Compound; System; Functional; Remark; Energy relative to the preferred form with site symmetry -6m2 [eV]; Average Sn nearest-neighbor distance [Å]; Shortest Sn nearest-neighbor distance [Å]; Maximum nearest-neighbour distance of Sn [Å]; Sn off-center displacement [Å]; M_tot per dopant [Bohr magnetons]
2H-WSe2 (P63/mmc) with Sn on 4.17% of the W sites (6.7×10²⁰ cm⁻³); bulk layered crystal, periodic array of neutral dopants, at the undoped r2SCAN+rVV10 lattice, a competing form, site symmetry mm2; r²SCAN+rVV10; not checked against measurements; -0.020; 2.660; 2.642; 2.697; 0.06; 1.99